Formula & System & Functional & Remark & Transition-state energy relative to the separated reactants [eV] \\
\hline
clean (111) facet of Cu & reaction Ru(tmm)(CO)3 → Ru(tmm)(CO)2* + CO* (Ru(tmm)(CO)3 = tricarbonyl(trimethylenemethane)ruthenium), lateral cell area: 0.88 nm² & RPBE//r²SCAN+rVV10 & r2SCAN+rVV10 missed its lab check on barriers; an approximate top, which may be no true saddle & 1.95 \\
amorphous HfO$_2$ with 6.7 OH per 100 Å² of surface & reaction MoOCl4 → MoOCl4* (in which the surface's O-H bond parts), lateral cell area: 1.19 nm² & r²SCAN+rVV10 & this method missed its lab check on barriers; a structure isn't fully relaxed; its electronic state is in doubt; one patch of a glass that a learned potential made; other bonds change too & -0.27 \\